DFT results

Task: estimate the r²SCAN result for Mn2NiCuN (space group P4/mmm).
Answer: volume 11.4 Å³ per atom

Q: What does r²SCAN give for BaCa2LaRh (space group P4/mmm)?
A: The volume is 38.0 Å³ per atom.

Q: What does r²SCAN give for Fe2Ni8Sn (space group C2/m)?
A: The volume is 11.6 Å³ per atom.

Q: What does r²SCAN give for Pd12Zn3In (space group P4/mmm)?
A: The volume is 14.9 Å³ per atom.

Q: What does r²SCAN give for Y3MgCo2 (space group P4/mmm)?
A: The volume is 22.5 Å³ per atom.

Task: estimate the r²SCAN result for BaPd2Sn2 (space group P4/nmm).
Answer: volume 24.6 Å³ per atom

Task: estimate the r²SCAN result for ScMgIn2 (space group Cmcm).
Answer: volume 22.0 Å³ per atom

Q: What does r²SCAN give for Sr3B2N4 (space group Immm)?
A: The volume is 16.0 Å³ per atom.

Task: estimate the r²SCAN result for Sc3Co2Cd (space group P4/mmm).
Answer: volume 17.7 Å³ per atom

Q: What does r²SCAN give for Ba3CeHf2O9 (space group P-3m1)?
A: The volume is 15.5 Å³ per atom.

Q: What does r²SCAN give for vanadium digermanide (VGe2) (space group I4/mcm)?
A: The volume is 16.0 Å³ per atom.

Q: What does r²SCAN+rVV10 give for Tl2CuPSe4 (space group I-4)?
A: The volume is 26.0 Å³ per atom.